We ran transition-state theory on r2SCAN+rVV10 on the reaction [C4H9S]* + Ru(EtCp)(dmpd) → dmpd* + [C4H9S]Ru(EtCp) (Ru(EtCp)(dmpd) = (2,4-dimethylpentadienyl)(ethylcyclopentadienyl)ruthenium) at a full inhibitor layer of butanethiol (bound by BuSH → C4H9S* + ½ H2; 5.7 per nm²), less one molecule per cell, on clean (0001) surface of ruthenium (supercell area 1.57 nm², p_gas = 10 Pa) (remark: not checked against measurements; a higher saddle may lie on the way; from a constrained structure, not a true saddle; the separated products may be too high; with estimated vibrations) and found that its log10 of the net turnover frequency in s⁻¹ at 150 °C, neglecting competing reactions is -37.6, its log10 of the net turnover frequency in s⁻¹ at 250 °C, neglecting competing reactions is -29.8 and its log10 of the net turnover frequency in s⁻¹ at 350 °C, neglecting competing reactions is -24.6.
We ran transition-state theory on rev-vdW-DF2//r2SCAN+rVV10 on the reaction C4H10O3P* + H* → BuPO3H2 at a full inhibitor layer of butylphosphonic acid (bound by BuPO3H2 + OH* → PC4H10O3* + H2O; 5.4 per nm²) on amorphous Al₂O₃ with 7.2 OH/nm² (1.11 nm² surface unit cell) (remark: r2SCAN+rVV10 missed its lab check on layers' densities and losses; a higher saddle may lie on the way; one patch of a glass that a learned potential made; other bonds change too; the loss may only thin the layer; the slab has a lower form) and found that its log10 of the net turnover frequency in s⁻¹ at 150 °C, neglecting competing reactions is 0.3, its log10 of the net turnover frequency in s⁻¹ at 250 °C, neglecting competing reactions is 2.8, its log10 of the net turnover frequency in s⁻¹ at 350 °C, neglecting competing reactions is 4.4 and its log10 of the net turnover frequency in s⁻¹ at 450 °C, neglecting competing reactions is 5.6.
We ran transition-state theory on rev-vdW-DF2//r2SCAN+rVV10 on the reaction [C4H10O3Si]H* + RuO4 → [C4H10O3Si]ORuO2(OH)* at a full inhibitor layer of butyltrihydroxysilane (bound by Si(nBu)(OH)3 → SiC4H11O3* + H*; 2.8 per nm²) on methylated amorphous SiO₂ as a model for SiOCH, with 2.8 Si–CH₃ nm⁻² and 1.4 OH nm⁻² (supercell area 1.45 nm², p_gas = 10 Pa) (remark: not checked against measurements; an unconfirmed saddle; one patch of a glass that a learned potential made; the product can fall back, so it assumes a further step that takes 1 s; the slab may have a lower form; with estimated vibrations) and found that its log10 of the net turnover frequency in s⁻¹ at 150 °C, neglecting competing reactions is -5.3, its log10 of the net turnover frequency in s⁻¹ at 250 °C, neglecting competing reactions is -6.4 and its log10 of the net turnover frequency in s⁻¹ at 350 °C, neglecting competing reactions is -7.5.
When the reaction [C6H6N]* + Ru(EtCp)2 → EtCp* + [C6H6N]Ru(EtCp) (Ru(EtCp)2 = bis(ethylcyclopentadienyl)ruthenium) at a full inhibitor layer of aniline (bound by aniline + OH* → C6H6N* + H2O; 4.2 per nm²), less one molecule per cell, on Cu2O(100) with 5.6 bridging OH per nm² (a model of copper's native oxide) (1.43 nm² cell, gas at 10 Pa) is calculated with transition-state theory on optB88-vdW//r2SCAN+rVV10 (remark: not checked against measurements; a surface atom is drawn up, over an unknown barrier; from a constrained structure, not a true saddle; the final products' energy is unknown; with estimated vibrations), the log10 of the net turnover frequency in s⁻¹ at 150 °C, neglecting competing reactions is -47.3, the log10 of the net turnover frequency in s⁻¹ at 250 °C, neglecting competing reactions is -38.7 and the log10 of the net turnover frequency in s⁻¹ at 350 °C, neglecting competing reactions is -32.8.
We ran transition-state theory on r2SCAN+rVV10 on the reaction O-H* + RuCp2 → O-Ru(C5H5)* + CpH (RuCp2 = bis(cyclopentadienyl)ruthenium) on amorphous Ta₂O₅ with 4.7 OH/nm² (supercell area 1.27 nm², p_gas = 10 Pa) (remark: this method missed its lab check on sticking probabilities; one patch of a glass that a learned potential made; the slab has a lower form) and found that its log10 of the net turnover frequency in s⁻¹ at 150 °C, neglecting competing reactions is -9.9, its log10 of the net turnover frequency in s⁻¹ at 250 °C, neglecting competing reactions is -7.0, its log10 of the net turnover frequency in s⁻¹ at 350 °C, neglecting competing reactions is -5.2 and its log10 of the net turnover frequency in s⁻¹ at 450 °C, neglecting competing reactions is -3.9.
When the reaction Mo(CO)5* + H2 → Mo(CO)4(H2)* + CO on amorphous Si3N4 with 4.3 NH2 and 4.3 NH per nm², carrying the product of Mo(CO)6 → Mo(CO)5* + CO (1.16 nm² cell, gas at 10 Pa) is calculated with transition-state theory on r2SCAN+rVV10 (remark: not checked against measurements; its edge-sharing tetrahedra may be unusually reactive; one patch of a glass that a learned potential made; the ligand could probably leave far faster unaided; the slab has a lower form), the log10 of the net turnover frequency in s⁻¹ at 150 °C, neglecting competing reactions is -10.4, the log10 of the net turnover frequency in s⁻¹ at 250 °C, neglecting competing reactions is -7.3, the log10 of the net turnover frequency in s⁻¹ at 350 °C, neglecting competing reactions is -5.1 and the log10 of the net turnover frequency in s⁻¹ at 450 °C, neglecting competing reactions is -3.6.
We ran transition-state theory on optB88-vdW//r2SCAN+rVV10 on the reaction MoO2Cl* + H2 → (MoO2Cl·H2)* (with its H-H bond parted) on amorphous MoO3 with 4.1 OH per nm² (a model of molybdenum's native oxide), carrying the product of O-H* + MoO2Cl2 → O-MoO2Cl* + HCl (supercell area 1.46 nm², p_gas = 10 Pa) (remark: not checked against measurements; a structure isn't fully relaxed; one patch of a glass that a learned potential made; the path was followed in a higher electronic state; the precursor's own reaction is doubtful; with estimated vibrations) and found that its log10 of the net turnover frequency in s⁻¹ at 150 °C, neglecting competing reactions is -17.3, its log10 of the net turnover frequency in s⁻¹ at 250 °C, neglecting competing reactions is -13.5, its log10 of the net turnover frequency in s⁻¹ at 350 °C, neglecting competing reactions is -11.0 and its log10 of the net turnover frequency in s⁻¹ at 450 °C, neglecting competing reactions is -9.1.
When the reaction O-H* + HfCl4 → O-HfCl3* + HCl at a full inhibitor layer of acetylacetone (enol) (bound by Hacac + OH* → C5H7O2* + H2O; 3.0 per nm²), less one molecule per cell, on hydroxylated m-ZrO₂(1̄11) with 4.5 bridging OH/nm² (supercell area 1.33 nm², p_gas = 10 Pa) is calculated with transition-state theory on HSE06-D3(BJ)//r2SCAN+rVV10 (remark: not checked against measurements; a lower path may exist; from a constrained structure, not a true saddle; the reference layer relaxed to a lower form; the top may be a constrained point on the way into the layer; with estimated vibrations), the log10 of the net turnover frequency in s⁻¹ at 150 °C, neglecting competing reactions is 1.2, the log10 of the net turnover frequency in s⁻¹ at 250 °C, neglecting competing reactions is 3.4 and the log10 of the net turnover frequency in s⁻¹ at 350 °C, neglecting competing reactions is 4.0.
We ran transition-state theory on rev-vdW-DF2//r2SCAN+rVV10 on the reaction HfCp(OMe)3 → Hf(C5H5)(OMe)2* + OMe* (HfCp(OMe)3 = (cyclopentadienyl)trimethoxohafnium) at a full inhibitor layer of bis(dimethylamino)dimethylsilane (bound by SiMe2(NMe2)2 → SiC4H12N* + C2H6N*; 1.3 per nm²) on bare W(110) (1.48 nm² cell, gas at 10 Pa) (remark: not checked against measurements; a spectator ligand has slipped on or left its metal; an unconfirmed saddle; the inhibitors move aside, over an unknown barrier; the product can fall back, so it assumes a further step that takes 1 s; with estimated vibrations) and found that its log10 of the net turnover frequency in s⁻¹ at 150 °C, neglecting competing reactions is -34.9, its log10 of the net turnover frequency in s⁻¹ at 250 °C, neglecting competing reactions is -31.9 and its log10 of the net turnover frequency in s⁻¹ at 350 °C, neglecting competing reactions is -29.8.
When the reaction [C5H14NSi]* + Ru(EtCp)2 → EtCp* + [C5H14NSi]Ru(EtCp)* (Ru(EtCp)2 = bis(ethylcyclopentadienyl)ruthenium) at a full inhibitor layer of (dimethylamino)trimethylsilane (bound by SiMe3(NMe2) → SiC5H14N* + ½ H2; 2.0 per nm²) on clean (0001) surface of cobalt (supercell area 1.47 nm², p_gas = 10 Pa) is calculated with transition-state theory on r2SCAN+rVV10 (remark: not checked against measurements; a structure isn't fully relaxed; from a constrained structure, not a true saddle; the final products' energy is unknown; with estimated vibrations), the log10 of the net turnover frequency in s⁻¹ at 150 °C, neglecting competing reactions is -28.3, the log10 of the net turnover frequency in s⁻¹ at 250 °C, neglecting competing reactions is -23.1 and the log10 of the net turnover frequency in s⁻¹ at 350 °C, neglecting competing reactions is -19.6.
We ran transition-state theory on r2SCAN+rVV10 on the reaction Et2S → C4H9S* + H* (by C-H scission, with the H going to the surface's N; Et2S = diethyl sulfide) on clean TiN(100) surface (supercell area 1.16 nm², p_gas = 10 Pa) (remark: this method missed its lab check on sticking probabilities; the product can fall back, so it assumes a further step that takes 1 s; with estimated vibrations) and found that its log10 of the net turnover frequency in s⁻¹ at 150 °C, neglecting competing reactions is -12.5, its log10 of the net turnover frequency in s⁻¹ at 250 °C, neglecting competing reactions is -12.4, its log10 of the net turnover frequency in s⁻¹ at 350 °C, neglecting competing reactions is -12.4 and its log10 of the net turnover frequency in s⁻¹ at 450 °C, neglecting competing reactions is -12.4.
We ran transition-state theory on optB88-vdW//r2SCAN+rVV10 on the reaction CF3COOH → O2CCF3* + H* on clean (111) surface of copper (supercell area 0.88 nm², p_gas = 10 Pa) (remark: r2SCAN+rVV10 missed its lab check on sticking probabilities; assumes that the H is carried off) and found that its log10 of the net turnover frequency in s⁻¹ at 150 °C, neglecting competing reactions is 0.7, its log10 of the net turnover frequency in s⁻¹ at 250 °C, neglecting competing reactions is 0.6, its log10 of the net turnover frequency in s⁻¹ at 350 °C, neglecting competing reactions is 0.6 and its log10 of the net turnover frequency in s⁻¹ at 450 °C, neglecting competing reactions is 0.6.
We ran transition-state theory on rev-vdW-DF2//r2SCAN+rVV10 on the reaction O-H* + Hf(NMe2)4 → O-Hf(NMe2)3* + HNMe2 (Hf(NMe2)4 = tetrakis(dimethylamido)hafnium) at a full inhibitor layer of 3-hexyne (bound by hexyne + H* → C6H11*; 2.7 per nm²), less one molecule per cell, on amorphous TiO₂ with 4.1 OH/nm² (supercell area 1.46 nm², p_gas = 10 Pa) (remark: not checked against measurements; from a constrained structure, not a true saddle; one patch of a glass that a learned potential made; the separated products may be too high; the top may be a constrained point on the way into the layer; with estimated vibrations) and found that its log10 of the net turnover frequency in s⁻¹ at 150 °C, neglecting competing reactions is -1.7, its log10 of the net turnover frequency in s⁻¹ at 250 °C, neglecting competing reactions is -2.0 and its log10 of the net turnover frequency in s⁻¹ at 350 °C, neglecting competing reactions is -2.2.
When the reaction APTES → Si(OEt)2(C3H8N)* + OEt* (with further changes of bonds; APTES = (3-aminopropyl)triethoxysilane) on amorphous HfO₂ with 6.7 OH/nm² (supercell area 1.19 nm², p_gas = 10 Pa) is calculated with transition-state theory on optB88-vdW//r2SCAN+rVV10 (remark: r2SCAN+rVV10 missed its lab check on sticking probabilities; a lower path may exist; one patch of a glass that a learned potential made; other bonds change too; the product can fall back, so it assumes a further step that takes 1 s), the log10 of the net turnover frequency in s⁻¹ at 150 °C, neglecting competing reactions is 0.6, the log10 of the net turnover frequency in s⁻¹ at 250 °C, neglecting competing reactions is 2.5, the log10 of the net turnover frequency in s⁻¹ at 350 °C, neglecting competing reactions is 2.3 and the log10 of the net turnover frequency in s⁻¹ at 450 °C, neglecting competing reactions is -0.2.
We ran transition-state theory on rev-vdW-DF2//r2SCAN+rVV10 on the reaction MoCl5 → MoCl4* + Cl* at a full inhibitor layer of CF3COOH (bound by CF3COOH → C2OF3* + O* + ½ H2; 3.9 per nm²), less one molecule per cell, on bare Mo(110) (1.54 nm² cell, gas at 10 Pa) (remark: not checked against measurements; from a constrained structure, not a true saddle; the inhibitors move aside, over an unknown barrier; the product can fall back, so it assumes a further step that takes 1 s; with estimated vibrations) and found that its log10 of the net turnover frequency in s⁻¹ at 250 °C, neglecting competing reactions is -1.6, its log10 of the net turnover frequency in s⁻¹ at 400 °C, neglecting competing reactions is -2.9 and its log10 of the net turnover frequency in s⁻¹ at 550 °C, neglecting competing reactions is -5.0.
We ran transition-state theory on HSE06-D3(BJ)//r2SCAN+rVV10 on the reaction Ge2H6 → GeH3* + GeH3* on H-terminated Ge(100)-(2×1), one H per surface dimer atom (supercell area 1.28 nm², p_gas = 10 Pa) (remark: r2SCAN+rVV10 missed its lab check on sticking probabilities; with estimated vibrations) and found that its log10 of the net turnover frequency in s⁻¹ at 150 °C, neglecting competing reactions is -24.6, its log10 of the net turnover frequency in s⁻¹ at 250 °C, neglecting competing reactions is -19.8, its log10 of the net turnover frequency in s⁻¹ at 350 °C, neglecting competing reactions is -16.5 and its log10 of the net turnover frequency in s⁻¹ at 450 °C, neglecting competing reactions is -14.1.